First-principles data

At the GGA-PBEsol level, HfZrSn2O8 (P-4m2) shows a shear modulus (VRH average) of 42.42 GPa, a Young's modulus (Voigt–Reuss–Hill average) of 117.7 GPa, a C11 of 314.0 GPa, a C12 of 94.11 GPa and a C13 of 133.6 GPa. In the lab, unstrained Ba2CuTlO5 (1201, P4/mmm) shows a = 3.85, c = 9.54 Å. At the GGA-PBE level, Ba2CuTlO5 (P4/mmm) (+1% biaxial strain in the (001) plane) shows a cell parameter a of 3.878 Å, a c-axis length of 9.696 Å, a density of 7.089 g/cm³, a mean NN distance of 2.248 Å, a distance from barium to the closest atom in its first coordination shell of 2.729 Å and a longest Ba bond length in the first coordination shell of 2.872 Å. According to GGA-PBE, AlScSb₂ (P4/mmm, No. 123) has a DOS within ~0.2 eV of E_F of 0.406 states/eV per atom and an average v_F of 5.585 10⁵ m/s. At the GGA-PBEsol level, AlGaInSb₃ (P3m1, No. 156) (biaxially strained by -2.4% in the (0001) plane) shows an E_strained − E_unstrained of 12.95 meV/atom and an average in-plane normal stress (+ tensile, − compressive) of -2.729 GPa. At the SevenNet-0 (machine-learned potential) level, Co₅IrMoTa (Amm2, No. 38) shows an atomic volume of 12.3 Å^3/atom. According to GGA-PBEsol, NiFeB₂ (Pmn2₁, No. 31) (biaxially strained by +1% in the (001) plane) (remark: doubtful) has a DOS within ~0.2 eV of E_F of 0.299 states/eV per atom. According to r2SCAN+SOC, Al₂Ga₃N₄As (R3m, No. 160) has a calculated bandgap of 0.00 eV. According to r²SCAN, ScYTi₂O₆ (P3m1, No. 156) has an atomic volume of 11.2 Å^3/atom. At the GGA-PBE level, ZrHf₃O₈ (P4̄m2, No. 115) (biaxially strained by -2% in the (001) plane) shows an E_strained − E_unstrained of 16.78 meV/atom and an average in-plane normal stress (+ tensile, − compressive) of -11.91 GPa. According to LDA, rhombohedral TaBiBa₂O₆ (biaxially strained by +1% in the (0001) plane) (remark: doubtful) has a reciprocal of the direction-averaged inverse hole effective mass of 0.423 mₑ. At the GGA-PBE level, MoHfN₂F₂ (P4̄m2, No. 115) shows a total magnetic moment per atom of 0.33 μB/atom. At the PET-MAD-S 1.6 (machine-learned potential) level, MoTiN₂ (C2/m, No. 12) shows a ΔH_f of -1.15 eV/atom.